crystal  space group  case  theory  remark  result
aqueous Sn(OH)3-OSn(OH)3 + HF2⁻ reaction (Sn–O cleavage, SnO2 cluster model)  -  3 added explicit waters, c(etchant) = 1 mol/L, via initial addition of the new group to the metal  r²SCAN-D4/SMD//B3LYP-D4  this method missed its lab check; the metal has fewer neighbors than in many solids, so may react far more easily than its film; the metal may hold too few waters; ωB97M-V's barriers on metals are below measured ones; forms with a further bridge, which can be much lower, were left out  Δ‡G at 25 °C (greatest increase from the reactants or any preceding local minimum) 56.5 kJ/mol; log10 k (Eyring, per bond, k in s⁻¹, 25 °C, 1 M etchant) 2.9
α-alumina  R-3c  interstitial Co atom (Co_i), charge state +1, 2 unpaired electrons, free-carrier scattering neglected, defect concentration 1 × 10²⁰ cm⁻³, directionally averaged  r²SCAN + T-matrix and Boltzmann transport  this method missed its lab check on dopants that give free carriers; the defect's scattering is probably a little low; leaves out scattering by the defect's spin or reorientation  phonon thermal conductivity at 200 K 50.2 W/(m K); phonon thermal conductivity at 400 K 22.2 W/(m K); phonon thermal conductivity at 600 K 15.0 W/(m K)
α-gallium oxide  R-3c  N substituting for O (NO), q = +5, N relaxed off-site to a vacancy–interstitial-like geometry, no electron–phonon scattering, defect density 1e20 cm⁻³  r²SCAN + T-matrix and Boltzmann transport  this method missed its lab check on dopants that give free carriers; the defect's scattering is probably a little low  κL (⊥ c, 300 K) 10.1 W/(m K); phonon thermal conductivity parallel to the c-axis at T = 300 K 11.0 W/(m K)
alpha-cristobalite SiO2 (101) surface carrying 4.9 × 10¹⁴ single silanols/cm²  -  band of the rock of CH2 bonded to C and Zn (mixed with the rock of CH3 bonded to C; one mode per cell) at the reacting site after the step Hf-O-H* + ZnEt2 → Hf-O-ZnEt* + C2H6 (earlier: HfCl4 binds at O-H and loses Cl as HCl, then H2O replaces the grafted group's Cl with OH, releasing HCl (three times)), A_cell = 1.6 nm²  r²SCAN+rVV10  such values missed their lab check in r2SCAN+rVV10; the product may have lower forms  harmonic wavenumber 637 cm^-1; harmonic vibrational frequency upon H-to-D isotopic substitution 489 cm^-1